Calculations on the reaction AlMe3 → AlMe2* + Me* (AlMe3 = trimethylaluminium) on model native oxide of Cu: Cu2O(100), bridging OH coverage 5.6 per nm² (1.43 nm² periodic slab model) with rev-vdW-DF2//r2SCAN+rVV10 (remark: r2SCAN+rVV10 missed its lab check on barriers; the saddle covers only part of the step) yield an energy barrier with respect to the adsorbed state of 1.07 eV and an E_TS relative to the separated reactants of -0.08 eV.
With r2SCAN-D4//ωB97X-D3(BJ), we obtain for F atom elimination from SiF(NH2)3 upon gas-phase electron capture to leave the Si(NH2)3⁻ anion (remark: not checked against measurements) a 0 K thermochemical threshold energy of 6.31 eV.
Calculations on an ordered monolayer of the amine C8H19N (R-NH2 → RNH2*, R = octyl) on pristine (100) face of TiN (4.48 molecules/nm², 2 per cell) with optB88-vdW on rev-vdW-DF2 geometries (remark: not checked against measurements; noisy by about 0.05 eV) yield a work function Φ of the uncoated substrate of 3.18 eV.
Calculations on the Σ29 (423)[11-2] symmetric tilt grain boundary in fluorite CoSi2 with RPBE (remark: not checked against measurements; may include another fault beside the boundary; a lower structure may exist) yield a grain boundary energy per unit area of 1.084 J/m2.
Calculations on the O atom (of those within 4 Å) whose 1s level changes most at an O vacancy (charge +2) in InGaZnO4 with an amorphous structure with r²SCAN (remark: such values missed their lab check; a learned potential made the glass; some sites include a lasting rearrangement of the glass) yield a size of the quadrupole coupling C_Q of ¹⁷O (mean over the 9 sites where it's bonded to 2 In, 1 Ga and 1 Zn) of 2.83 MHz, a mean abs(C_Q) of ¹⁷O bonded to 3 In and 1 Ga (6 sites) of 2.95 MHz, a mean abs(C_Q) of ¹⁷O bonded to 3 In and 1 Zn (4 sites) of 2.54 MHz, a mean abs(C_Q) of ¹⁷O bonded to 1 In and 2 Ga (6 sites) of 5.60 MHz, a size of the quadrupole coupling C_Q of ¹⁷O (mean over the 6 sites where it's bonded to 1 In, 1 Ga and 1 Zn) of 5.36 MHz and a size of the quadrupole coupling C_Q of ¹⁷O (mean over the 9 sites where it's bonded to 1 In, 1 Ga and 2 Zn) of 2.73 MHz.
Calculations on H-adatom-decorated Mo_W in isolated 1L 2H-WS2 with dielectric-dependent range-separated hybrid r2SCAN (remark: such values missed their lab check) yield an acceptor ionization energy (0/-) of 2.37 eV, a trap depth E_c − E_t (0/-) of 0.56 eV and an absolute (0/-1) transition level (vacuum level = 0) of -4.06 eV.
Calculations on pseudomorphic Rh on Pt(100) with r2SCAN+rVV10 (remark: this method missed its lab check on wetting; the program warned about an electronic state) yield an energy cost per atom of growing monolayer 3 from strain-free bulk metal of 0.06 eV.
Calculations on CH3CHC* dissociation to CH2CHC* + H* at the (211) surface of rhodium with harmonic transition-state theory on RPBE//rev-vdW-DF2 yield a log10 of the forward rate constant in s⁻¹ at 200 °C of 9.8, a log10 of the forward rate constant in s⁻¹ at 300 °C of 10.2, a log10 of the forward rate constant in s⁻¹ at 400 °C of 10.5 and a 300 °C reverse rate constant per site at unit coverages, log10(k/s⁻¹) of 7.8.
With r²SCAN, we obtain for an O vacancy near the interface of La-doped HfO2/SiO2 on Si(001) (1.8 Å into the amorphous HfO2 from interface 2, the first interface of SiO2 with HfO2, total charge +1, reaction: H in the O vacancy → the vacancy + H on a nearby anion) (remark: one path at one site in one model; not checked against measurements) an energy barrier from the initial state to the transition state of 3.15 eV.
With ωB97M-V//ωB97X-D3(BJ), we obtain for gaseous Sn(OEt) (name: ethoxotin) a cation energy change on optimisation from the neutral molecule's geometry of -0.34 eV and an anion relaxation energy (E_relaxed − E_neutral geometry) of -0.13 eV.
Calculations on bis(tert-butylimido)bis(dimethylamido)molybdenum adsorbed on a full inhibitor layer of bis(dimethylamino)dimethylsilane (bound by SiMe2(NMe2)2 + H* → SiC4H12N* + C2H7N; 2.1 per nm²), less one molecule per cell, on amorphous SiO2 with 4.1 OH/nm² (1.45 nm² periodic slab model) with transition-state theory on HSE06-D3(BJ)//r2SCAN+rVV10 (remark: not checked against measurements; one patch of a glass that a learned potential made; the reference layer relaxed to a lower form; the slab has a lower form; with estimated vibrations) yield an E_a(molecular desorption, 250 °C) in the Arrhenius rate law of 0.88 eV, a log10 of the rate constant for non-dissociative desorption in s⁻¹ at 150 °C of 9.2, a log10 of the rate constant for non-dissociative desorption in s⁻¹ at 250 °C of 11.2 and a log10 of the rate constant for non-dissociative desorption in s⁻¹ at 350 °C of 12.5.
With PBEsol on HSE06 geometries, we obtain for the (V_Zn + Si_Zn) complex in wurtzite ZnO in P63mc (charge +1, spin 1/2, about C1 symmetry, nucleus: Si with 4 O at 1.62 to 1.67 Å, part of the defect, 5.28 Å from the atom with the most spin) a spin density integrated over the atom's Voronoi cell of 0.000 electrons.
With rev-vdW-DF2, we obtain for adsorbed Si3H8 on the Mo–Si-terminated t-MoSi2(110) surface (t = tetragonal) (remark: this method missed its lab check on binding energies; an adsorbate has partly split) an adsorption free energy in the harmonic approximation at 200 °C and 10 Pa of -1.82 eV, an adsorption free energy in the harmonic approximation at 300 °C and 10 Pa of -1.51 eV and an adsorption free energy in the harmonic approximation at 400 °C and 10 Pa of -1.21 eV.
With LAK on r2SCAN geometries, we obtain for InGaZnO4 (space group R3m) doped with 3.1×10²¹ cm⁻³ Ti on 25% of the In sites (Ga/Zn layer-ordered crystal, periodic neutral dopants, pristine r2SCAN cell, no SOC) (remark: not checked against measurements; dopant states pin the Fermi level, so the carrier count is an estimate) a band velocity relative to the undoped band's (corrected for the array's band folding, conduction band, at the level that 0.5 electrons per dopant would reach) of 0.91, a spectral weight kept by the unfolded band (conduction band, at the level that 0.5 electrons per dopant would reach) of 90 %, a share of the band on Ti (conduction band, at the level that 0.5 electrons per dopant would reach) of 4.5 % and a share of the band on the replaced atom before doping (conduction band, at the level that 0.5 electrons per dopant would reach) of 6.1 %.
With LAK on r2SCAN geometries, we obtain for a Zn atom (bonded to 4 O at 2.01 to 2.08 Å) in amorphous InGaZnO_x (In/Ga/Zn molar ratio 5/1/6) (undefected host, quenched structure no. 2) (remark: such values missed their lab check; a learned potential made the glass) a ⁶⁷Zn NMR quadrupolar coupling parameter C_Q of 22.2 MHz.
Calculations on the ligand transfer F* + AlCl3 → Cl* + AlFCl2, which hands Cl to a top Zr atom (originally bonded to 6 F) on β-ZrF4 (100) facet (in-plane supercell area: 1.54 nm2) with RPBE//r2SCAN+rVV10 (remark: r2SCAN+rVV10 missed its lab check on barriers; a higher saddle may lie on the way; a lower path may exist) yield a reaction barrier with respect to the adsorbed reactant of 0.09 eV, a transition state energy with respect to the separated reactants of 0.14 eV, a transition-state energy relative to the adsorbed products of 0.10 eV and a highest overall barrier between any state and a later state, with the desorption step counted of 0.17 eV.
Calculations on the gas-phase silylation Al(CH3)2Cl + SiH4 → Al(SiH3)(CH3)2 + HCl with r2SCAN-D4//ωB97X-D3(BJ) (remark: not checked against measurements) yield an enthalpy of reaction at 298 K of 172.1 kJ/mol.
With r2SCAN+rVV10, we obtain for the etch step (*C)3SiH + H2O(g) + H2O(g) → (*C)3Si(OH) + H2(g) + H2O(g) (H2O replacing H, with a second H2O as the proton's relay) on 4H-SiC(0001), with one H on each top Si atom (0.98 nm² cell) (remark: on the hexagonally stacked one of this polytype's two terraces) a Si-O distance at the transition state (a bond that the reaction forms) of 1.76 Å, a O-H distance at the transition state (a bond that the reaction forms) of 1.15 Å, a H-H distance at the transition state (a bond that the reaction forms) of 1.17 Å, a O-H distance at the transition state (a bond that the reaction breaks, shorter of two) of 1.09 Å, a O-H distance at the transition state (a bond that the reaction breaks, longer of two) of 1.27 Å and a scissile Si–H bond length in the transition structure of 1.77 Å.
With rev-vdW-DF2, we obtain for SiMe3(NHSiMe3) adsorbed on bare Pt(111) (intact molecule, surface coverage 0.94 nm^-2) (remark: the same calculation in r2SCAN+rVV10 missed its lab check; at best metastable, as a reacted form is lower in r2SCAN+rVV10) an adsorption energy, defined as E(adsorbate/surface) − E(surface) − E(free adsorbate) of -0.90 eV.
With rev-vdW-DF2, we obtain for the Si-terminated C49-TiSi2(021) slab (cell edges a < c < b) with adsorbed Ti(CH2)(CH3) a shortest Ti–Si bond length between adsorbate and surface of 2.44 Å, a shortest bond between an Ti atom of the adsorbate and an Ti atom of the surface of 3.09 Å, a shortest C–Si bond length between adsorbate and surface of 1.88 Å, a shortest C–Ti bond length between adsorbate and surface of 2.40 Å, a maximum Ti–C bond distance in the adsorbate of 2.13 Å and a maximum C–H bond distance in the adsorbate of 1.16 Å.
With rev-vdW-DF2, we obtain for Ru(0001) with adsorbed CF2C(O)O (remark: this method missed its lab check) an E_f (vs. H2O(g), CH4(g), HF(g), H2(g)) of 3.31 eV.
With r²SCAN, we obtain for GaN in the sodium chloride structure with Zn occupying 8.33% of the cation positions and O occupying 8.33% of the anion positions (σ = 0, single SQS configuration, Ga44Zn4N44O4) (remark: the same calculation in r2SCAN+rVV10 missed its lab check) a ΔE relative to wurtzite of 859.5 meV per formula unit.
Calculations on gaseous WSCl2⁻ (doublet, anion of: dichlorosulfidotungsten) with ωB97X-D3(BJ) (remark: a ground state's spin is unsure) yield a zero-point energy of 0.097 eV.
Calculations on the gas-phase reaction LaCl2Br → LaCl2 + Br with ωB97M-V//PBE0-D3(BJ) (remark: not checked against measurements) yield a bond strength as the dissociation enthalpy at T = 298 K of 454.3 kJ/mol, a ΔG_r at 298 K and 1 bar of 418 kJ/mol, a ΔG_r at 500 K and 1 bar of 392 kJ/mol and a ΔG_r at 700 K and 1 bar of 365 kJ/mol.